NbWMo2Si2Ge6 [Imm2] | revTPSS | reflectance at 589 nm 56.56 % | real refractive index (589 nm) 5.398 | imaginary refractive index (589 nm) 2.961 | real refractive index (193 nm) 2.079 | imaginary refractive index (193 nm) 3.948
Cd9Al3Mn2 [No. 5] | PET-OMat-S (machine-learned potential) | polycrystalline transverse sound velocity 1.735 km/s | θD from elastic constants 215.3 K
HfRhCuZn [F-43m] | DFT (PBEsol) | second-order elastic constant C44 52.62 GPa | VRH Poisson's ratio 0.425
Cd3HgTe4 [Amm2] | HSE06 hybrid DFT | calculated widest DOS gap near the Fermi level EF 0.958 eV | calculated ε(lowest unoccupied) − ε(highest occupied) 0.958 eV; vs experimental value: Cd0.75Hg0.25Te (alloy, F-43m): optical gap = 1.03 eV (film, electrodeposited, annealed at 300 C, optical absorption)